DFT results

- low-density amorphous structure of InGaZnO$_{4}$ at 4.75 grams per cubic centimetre, O atom (bonded to 1 In, 1 Ga and 1 Zn; 3.30 Å from the defect) at interstitial H (charge -1; as H on metal; nearest metals In at 1.8 Å, Ga at 2.7 Å, Zn at 2.8 Å, Ga at 3.1 Å and In at 3.3 Å): r2SCAN meta-GGA (remark: such values missed their lab check; a learned potential made the glass; usually not the lowest form at this charge) C_Q(¹⁷O) 5.31 MHz, asymmetry parameter η of the electric field gradient tensor 0.29